First-principles data

SrLaMnNbO₆ [Pc, No. 7]; r²SCAN+U; electron mass (along b) 3.8 m_e; electron mass (at 14° from the normal to the ab plane) 4.3 m_e; electron mass (at 14° from a) 5.6 m_e
CaFeSn₂O₆ [P4₂/nmc, No. 137]; r²SCAN+U; electron mass (in the ab plane) 0.29 m_e; electron mass (along c) 0.33 m_e
BaCu₂S₂ [Pnma, No. 62]; DFT (r2SCAN); electron mass (along b) 0.32 m_e; electron mass (along a) 1.6 m_e; electron mass (along c) 3.2 m_e
celestine (SrSO₄) [Pnma, No. 62]; DFT (r2SCAN); electron mass (along b) 0.48 m_e; electron mass (along a) 0.50 m_e; electron mass (along c) 0.51 m_e
Zn₃PI₂Br [Pm, No. 6]; r²SCAN+rVV10; electron mass (at 7° from the normal to the ab plane) 0.20 m_e; electron mass (along b) 0.23 m_e; electron mass (at 7° from a) 0.27 m_e
Tl₂Au₂UTe₄ [C2/m, No. 12]; r²SCAN+rVV10; electron mass (along b) 1.4 m_e; electron mass (at 10° from c) 4.3 m_e; electron mass (at 10° from the normal to the bc plane) 8.7 m_e
C₄H₁₈B₁₂ [C2/c, No. 15]; r²SCAN+rVV10; electron mass (along c) 5.6 m_e; electron mass (along b) 9.4 m_e; electron mass (normal to the bc plane) 14 m_e
C₂₂H₁₆F₆O₂S₂ [P-1, No. 2]; r²SCAN+rVV10; electron mass (at 5° from [1−10]) 1.2 m_e; electron mass (at 13° from [110]) 3.1 m_e; electron mass (at 6° from the normal to the ab plane) 17 m_e
CaBiO(PO₄) [P-1, No. 2]; DFT (r2SCAN); electron mass (at 26° from [1−10]) 0.97 m_e; electron mass (along [110]) 2.1 m_e; electron mass (at 20° from [011]) 3.5 m_e
KAg₂PSeS₃ [Cm, No. 8]; DFT (r2SCAN); electron mass (at 16° from the normal to the ab plane) 0.22 m_e; electron mass (along b) 0.23 m_e; electron mass (at 16° from a) 0.32 m_e
C10H7NS [P-1]; r²SCAN+rVV10; electron mass (at 12° from the normal to the bc plane) 2.6 m_e; electron mass (at 12° from c) 4.1 m_e; electron mass (at 7° from the normal to the ac plane) 21 m_e
Li₂ScNpTe₄ [P2/m, No. 10]; r²SCAN+rVV10; electron mass (along b) 0.29 m_e; electron mass (at 3° from the normal to the bc plane) 0.49 m_e; electron mass (at 3° from c) 0.79 m_e
Sr₁₁(CN₂)₂N₆ [P4₂/mnm, No. 136]; DFT (r2SCAN); electron mass (in the ab plane) 0.46 m_e; electron mass (along c) 0.55 m_e
RbMgSbS3 [P21/m]; r²SCAN+rVV10; electron mass (along b) 0.19 m_e; electron mass (at 4° from a) 2.5 m_e; electron mass (at 4° from the normal to the ab plane) 29 m_e
MgFeTiO₄ [P4₁, No. 76]; r²SCAN+U; electron mass (in the ab plane) 1.4 m_e; electron mass (along c) 2.5 m_e
CsTaS3 [P63mc]; r²SCAN+rVV10; electron mass (in the ab plane) 1.8 m_e; electron mass (along c) 1.4 m_e
RbDyW2O8 [P-3m1]; DFT (r2SCAN); electron mass (in the ab plane) 1.1 m_e; electron mass (along c) 5.6 m_e
Ag6HgF8 [R-3]; DFT (r2SCAN); electron mass (in the ab plane) 0.40 m_e; electron mass (along c) 0.55 m_e
WSiO₅ [C2/c, No. 15]; DFT (r2SCAN); electron mass (at 3° from c) 0.62 m_e; electron mass (at 3° from the normal to the bc plane) 1.4 m_e; electron mass (along b) 9.8 m_e
CsAgHfSe₃ [P2₁/m, No. 11]; r²SCAN+rVV10; electron mass (along b) 0.32 m_e; electron mass (at 10° from a) 1.7 m_e; electron mass (at 10° from the normal to the ab plane) 6.7 m_e
Sr2ZnInO5 [Cmc21]; DFT (r2SCAN); electron mass (along b) 2.7 m_e; electron mass (along c) 3.2 m_e; electron mass (along a) 8.1 m_e
CsPb₂NpCl₈ [P-1, No. 2]; r²SCAN+rVV10; electron mass (at 5° from the normal to the ab plane) 0.56 m_e; electron mass (at 11° from [110]) 0.93 m_e; electron mass (at 9° from [1−10]) 2.9 m_e
Li₄GaAl₃O₈ [R-3m, No. 166]; DFT (r2SCAN); electron mass (in the ab plane) 0.46 m_e; electron mass (along c) 0.85 m_e
Rb₂Y₂HfS₆ [C2/m, No. 12]; r²SCAN+rVV10; electron mass (along b) 0.40 m_e; electron mass (at 20° from the normal to the bc plane) 0.85 m_e; electron mass (at 20° from c) 1.7 m_e